Calculated properties

We ran r2SCAN+rVV10 on a freestanding (011)-oriented monoclinic ZrO2 (P21/c) thin film with a thickness of 8 cation layers (clean surface) (remark: this method missed its lab check) and found that its interlayer relaxation between cation layers 1 and 2 relative to the bulk (numbered from the surface, averaged over both faces) is -17.1 %, its interlayer relaxation between cation layers 2 and 3 relative to the bulk (numbered from the surface, averaged over both faces) is 5.9 %, its interlayer relaxation between cation layers 3 and 4 relative to the bulk (numbered from the surface, averaged over both faces) is -3.6 % and its interlayer relaxation between cation layers 4 and 5 relative to the bulk (numbered from the surface, averaged over both faces) is 1.8 %.

When polar o-HfO2 (110) (bulk Pmn2_1, free-standing slab, 5 cation layers) (hkl for a 3.4 × 5.1 × 3.8 Å cell, ε_biax = -3%, bare) is calculated with r2SCAN+rVV10 (remark: this method missed its lab check), the interlayer relaxation between cation layers 1 and 2 relative to the bulk (numbered from the surface, averaged over both faces) is -1.9 % and the interlayer relaxation between cation layers 2 and 3 relative to the bulk (numbered from the surface, averaged over both faces) is -0.3 %.

We ran r2SCAN+rVV10 on an isolated slab with 8 metal-atom layers built from bulk non-polar Pbcn Hf0.5Zr0.5O2 in the (010) orientation (Miller indices referred to a 4.9 × 5.7 × 5.2 Å cell, alternating Hf and Zr planes, clean surface) (remark: this method missed its lab check) and found that its (d_1,2 − d_bulk)/d_bulk for cation planes numbered from the face with higher E_vac is -1.8 %, its (d_2,3 − d_bulk)/d_bulk for cation planes numbered from the face with higher E_vac is -0.4 %, its (d_3,4 − d_bulk)/d_bulk for cation planes numbered from the face with higher E_vac is -0.2 %, its (d_4,5 − d_bulk)/d_bulk for cation planes numbered from the face with higher E_vac is -0.1 %, its (d_5,6 − d_bulk)/d_bulk for cation planes numbered from the face with higher E_vac is -0.3 % and its (d_6,7 − d_bulk)/d_bulk for cation planes numbered from the face with higher E_vac is -0.6 %.